{"formula": "ScCl2", "sg": "P63/mmc", "case": "(0001) surface", "xc": "r2SCAN+D4", "IP [eV]": 4.31}